Compound  Symmetry  System  Theory  Remark  Result
trigonal LuLi2Ag3  P-3m1, no. 164  -  AM05  doubtful: it includes the strain energy of another functional's geometry  formation energy -0.15 eV/atom
tetragonal Hf3Te  I-4, no. 82  -  r2SCAN+SOC  -  density of states within about 0.4 eV of the Fermi level 0.609 states/eV per atom
AlB2-type zirconium boride  -  point defect Co_Zr, 1 out of 8  mBEEF  -  density of states within about 0.4 eV of the Fermi level 0.171 states/eV per atom; spin polarisation near the Fermi level -14.77 %; net spin moment of the cell 2.585 μB; largest spin moment on one atom 2.048 μB
tetragonal NaZn2GaO4  I-42m, no. 121  -  r²SCAN  -  volume 12.3 Å³/atom
CaCu2Si  P63/mmc  Pt substituting for Cu, 1 in 16  r2SCAN-L  doubtful: it includes the strain energy of another functional's geometry  substitution energy -1.09 eV
tetragonal SrPd4Si2  P42/mnm, no. 136  neutral point defect V_Sr, 28-site supercell  PBEsol  -  density of states within about 0.4 eV of the Fermi level 0.423 states/eV per atom
CaMgTi4O8  Amm2  -  GFN1-xTB (tight binding)  -  volume 8.2 Å³/atom
ScTi3  P63/mmc  neutral Sc vacancy, 24-atom cell, Ti-rich  vdW-DF3-opt1  doubtful: it includes the strain energy of another functional's geometry  formation energy 3.26 eV